First-principles data

Compound & Case & Functional & Remark & Longest scandium-carbon bond length in the adsorbate [Å] & Largest C-C bond length inside the adsorbate [Å] \\
\hline
Sc(CH3NC(CH3)NCH2)(Me-amd)2 adsorbed on Sc/Si-terminated ScSi(010) (axes c < a < b) & Me-amd: N,N'-dimethylacetamidinate & rev-vdW-DF2 & the program warned about an electronic state & 2.67 & 1.51 \\